Computed values

With DFT (PBEsol), we obtain for TiTa2NbC4 (110) in P4mm (t_film = 4.4 Å) (remark: doubtful) a work function of 3.5 eV. With PET-OMat-S (machine-learned potential), we obtain for WFe5Al4 in P4/mmm an elastic constant C44 of 121.6 GPa, a Poisson's ratio (Hill average) of 0.279, a longitudinal speed of sound in a polycrystal of 6.258 km/s, a transverse speed of sound in a polycrystal of 3.465 km/s and an elastic Debye temperature of 499.5 K. With rVV10+SOC, we obtain for the (001) surface of NbAu2 in I4/mmm (6.0 Å film) a theoretical band gap of 0.0 eV. Calculations on ZrMn3In6 in Pm with r2SCAN meta-GGA yield a magnetic moment of 1.1 μB per atom. With HSE06 hybrid DFT, we obtain for the F_{i}^× defect in FrAsH in C2/m (36-atom supercell) a theoretical widest gap near the Fermi level of 0.990 eV and a theoretical gap between filled and empty levels of 0.000 eV. With r2SCAN+SOC, we obtain for the (10-10) surface of WRh3 in P63/mmc (4.7 Å film) a theoretical band gap of 0.0 eV. Calculations on AgCuIn2Te4 in I-42m with SOGGA yield a volume of 31 Å³ per atom. Calculations on the Vac_{O}^× defect (site 2 of 4) in KSrNb2O6F in Immm (44-atom supercell) with HSE06 hybrid DFT (remark: doubtful: the moment doesn't fit the electron count, so bands are partly filled on this k-mesh) yield a theoretical widest gap near the Fermi level of 2.027 eV, a theoretical gap between filled and empty levels of 0.000 eV, a net spin moment of the cell of 1.5 μB and a largest spin moment on one atom of 0.136 μB. With PBEsol+DMFT, we obtain for a neutral Pt vacancy in MnPtPd2 in P4/mmm (32-atom cell) a largest lasting moment of a d shell in the paramagnet of 4.045 μB and a largest instantaneous moment of a d shell of 4.135 μB. Calculations on the Al_{Zn} defect in CaZn in R-3m (substituted fraction x = 1/14) with DFT (PBEsol) yield a density of states within about 0.4 eV of the Fermi level of 0.740 states/eV per atom. Calculations on Pd5Cu2Sb in I4/mmm with PBEsol+DMFT yield a theoretical band gap of 0.0 eV. With r2SCAN meta-GGA, we obtain for Ta2MoFe in Fm-3m a density of states within about 0.2 eV of the Fermi level of 0.329 states/eV per atom.